DFT results

When a Ba₂Y₂O₅(010) slab in C2/m, #12 (4.3 Å thin film) is calculated with HSE, the surface energy is 0.47 J/m².
We ran PET-OMat-S (machine-learned potential) on a Sb_{Fe} center (next to 8 Fe) in Fe₃Ge in Fm3̄m, #225 (substitution level 1/24) and found that its substitution energy is 1.86 eV.
When ordered In₀.₅Ga₀.₅S in C2/c, #15 is calculated with DFT-LDA (remark: doubtful: it includes the strain energy of another functional's geometry), the energy of formation is -0.63 eV per atom.
We ran DFT-LDA on the (001) surface of Ir6CoGa5 in Immm (12.7 Å film) (remark: doubtful: it includes the strain energy of another functional's geometry) and found that its surface energy is 1.76 J/m².